Computed values

Formula; Space group; Case; Method; Result
ordered Cd0.5Zn0.5Se; #115; -; Stillinger-Weber (force field); atomic volume 25.1 Å3/atom
Chevrel-phase NaMo6Se8; -; at a pressure of 2 GPa; PBEsol; change in cell volume -3.385 %